Q: What does DFT-PBEsol give for the (010) surface of Ta2O5 (Pmmn) (13.1 Å film)?
A: The electron affinity χ is 4.86 eV.
In the lab, Ta2O5 (phase not stated) shows an electron affinity of 3.3 eV.

Task: estimate the DFT (r2SCAN) result for hexagonal close-packed Ir (remark: doubtful).
Answer: Fermi-surface average of vF 5.389 10⁵ m/s

Task: estimate the DFT-PBE result for Pb₃SSeTe (Imm2).
Answer: lattice parameter a 4.407 angstrom, b 6.295 angstrom, unit cell dimension c 13.29 angstrom, mass density 7.747 g/cm3, average nearest-neighbor distance 3.037 angstrom and shortest interatomic distance 2.978 angstrom

Task: estimate the MACE-MPA-0+D3(BJ) (machine-learned potential) result for the V_O× defect (site 4 of 4) in ordered Hf₀.₂₅Zr₀.₇₅O₂ (P4̄m2) (48-atom host supercell, chemical potentials taken from the elemental phases).
Answer: ΔEf 4.76 eV

Task: estimate the DFT-PBE result for In₄GaAlP₆ (Cm).
Answer: mass density 4.199 g/cm3, average nearest-neighbor distance 2.489 angstrom, lattice parameter a 17.93 angstrom, b 4.100 angstrom, unit cell dimension c 8.199 angstrom and β (conventional cell) 103.2 °

Q: What does DFT (r2SCAN) give for the Al_Si defect (next to 6 Co and 3 Pd) in CoPdSi (P6̄2m) (1 out of 9)?
A: The near-Fermi-level density of states (DOS, window half-width ≈ 0.4 eV) is 0.474 states/eV per atom, the near-EF spin polarization is -48.50 % and the maximum site-projected spin moment is 1.252 μ_B.

Q: What does DFT (r2SCAN) give for Al₁₂P₉SbAs₂ (Cm)?
A: The heat of formation is -0.66 eV atom⁻¹.

Q: What does DFT-PBE give for Cr2V2O7 (C2/m)?
A: The lattice parameter a is 6.025 angstrom, the b is 8.699 angstrom and the unit cell dimension c is 5.061 angstrom.